DFT results

amorphous Ga-Zn-O with Ga:Zn = 2:1, Ga atom (with a share of the trapped electrons; neighbours O at 1.89, 1.90 and 2.06 Å; nearest metal Ga at 2.43 Å; 1.8 Å from the defect) at an O vacancy (charge 0; the missing O was bonded to 3 Ga; nearest metals Ga at 1.3 Å, Ga at 1.8 Å, Ga at 2.9 Å, Zn at 3.4 Å and Ga at 3.5 Å) by r²SCAN (remark: not checked against measurements; a learned potential made the glass; includes a lasting rearrangement of the glass; with the core hole its sign may differ) -> initial-state Ga 1s binding-energy shift (relative to its element's mean in the defect-free film) -0.03 eV, initial-state Ga 1s binding-energy shift (relative to the same atom without the defect) -0.08 eV
amorphous In-Ga-O with In:Ga = 1:5, Ga atom (bonded to 4 O; 3.65 Å from the defect) at an O vacancy (charge 0; the missing O was bonded to 3 Ga; nearest metals Ga at 1.5 Å, Ga at 1.7 Å, Ga at 1.9 Å, Ga at 3.6 Å and Ga at 3.6 Å) by r²SCAN (remark: not checked against measurements; a learned potential made the glass; with the core hole its sign may differ) -> initial-state Ga 1s binding-energy shift (relative to its element's mean in the defect-free film) 0.15 eV, initial-state Ga 1s binding-energy shift (relative to the same atom without the defect) -0.15 eV
amorphous In-Ga-Zn-O (In:Ga:Zn = 2:3:1), Ga atom (bonded to 4 O; 3.36 Å from the defect) at an O vacancy with one H 2.5 Å away (charge -1; as H on metal; the missing O was bonded to 2 Ga and 1 Zn; the metals nearest to the vacant site are Ga at 1.4 Å, Zn at 1.6 Å, Ga at 2.9 Å, Ga at 3.4 Å and Zn at 3.4 Å) by r²SCAN (remark: not checked against measurements; a learned potential made the glass; metals trap two of the electrons, and in HSE06 such forms are almost never as stable as charge +1; without the cell's charged background, about 0.2 eV higher per unit of positive charge; with the core hole its sign may differ) -> initial-state Ga 1s binding-energy shift (relative to its element's mean in the defect-free film) -0.11 eV, initial-state Ga 1s binding-energy shift (relative to the same atom without the defect) -0.41 eV
amorphous Ga2O3, Ga atom (bonded to 6 O; 2.43 Å from the defect) at interstitial H (charge +1; as a hydroxyl; nearest metals Ga at 2.4 Å, Ga at 2.4 Å, Ga at 2.5 Å, Ga at 2.5 Å and Ga at 2.6 Å) by r²SCAN (remark: not checked against measurements; a learned potential made the glass; without the cell's charged background, about 0.2 eV higher per unit of positive charge; with the core hole its sign may differ) -> initial-state Ga 1s binding-energy shift (relative to its element's mean in the defect-free film) -0.21 eV, initial-state Ga 1s binding-energy shift (relative to the same atom without the defect) 0.39 eV
amorphous Ga-Zn-O with Ga:Zn = 5:1, Ga atom (bonded to 5 O; 3.48 Å from the defect) at an O vacancy with one H 2.1 Å away (charge -1; as H on metal; the missing O was bonded to 3 Ga; the metals nearest to the vacant site are Ga at 1.5 Å, Ga at 1.7 Å, Ga at 2.5 Å, Ga at 3.5 Å and Zn at 3.5 Å) by r²SCAN (remark: not checked against measurements; a learned potential made the glass; metals trap two of the electrons; without the cell's charged background, about 0.2 eV higher per unit of positive charge; with the core hole its sign may differ) -> initial-state Ga 1s binding-energy shift (relative to its element's mean in the defect-free film) -0.35 eV, initial-state Ga 1s binding-energy shift (relative to the same atom without the defect) -0.18 eV
amorphous In-Ga-Zn oxide (In:Ga:Zn = 1:2:1), Ga atom (bonded to 4 O; 3.22 Å from the defect) at an O vacancy holding one H (charge -1; as H on metal; the missing O was bonded to 1 In and 2 Ga; nearest metals Ga at 1.9 Å, Ga at 1.9 Å, Zn at 3.0 Å, Ga at 3.1 Å and Ga at 3.2 Å) by r²SCAN (remark: not checked against measurements; a learned potential made the glass; it may ionize in a larger cell; metals trap two of the electrons, and in HSE06 such forms are almost never as stable as charge +1; includes a lasting rearrangement of the glass; without the cell's charged background, about 0.2 eV higher per unit of positive charge; with the core hole its sign may differ) -> initial-state Ga 1s binding-energy shift (relative to its element's mean in the defect-free film) 0.56 eV, initial-state Ga 1s binding-energy shift (relative to the same atom without the defect) -0.05 eV
amorphous In-Ga-Zn-O (In:Ga:Zn = 1:3:6), Ga atom (bonded to 4 O; 3.85 Å from the defect) at an O vacancy (charge +2; the missing O was bonded to 4 Zn; nearest metals Zn at 2.4 Å, Zn at 2.8 Å, Zn at 3.0 Å, Zn at 3.1 Å and Ga at 3.6 Å) by r²SCAN (remark: not checked against measurements; a learned potential made the glass; includes a lasting rearrangement of the glass; without the cell's charged background, about 0.2 eV higher per unit of positive charge; with the core hole its sign may differ) -> initial-state Ga 1s binding-energy shift (relative to its element's mean in the defect-free film) 0.29 eV, initial-state Ga 1s binding-energy shift (relative to the same atom without the defect) 0.02 eV
amorphous In-Ga-Zn oxide (In:Ga:Zn = 1:3:2), Ga atom (bonded to 4 O; 3.55 Å from the defect) at an O vacancy (charge +2; the missing O was bonded to 3 Ga; nearest metals Ga at 1.9 Å, Ga at 2.1 Å, Ga at 2.4 Å, Ga at 3.3 Å and Ga at 3.3 Å) by r²SCAN (remark: not checked against measurements; a learned potential made the glass; includes a lasting rearrangement of the glass; without the cell's charged background, about 0.2 eV higher per unit of positive charge; with the core hole its sign may differ) -> initial-state Ga 1s binding-energy shift (relative to its element's mean in the defect-free film) -0.18 eV, initial-state Ga 1s binding-energy shift (relative to the same atom without the defect) -0.23 eV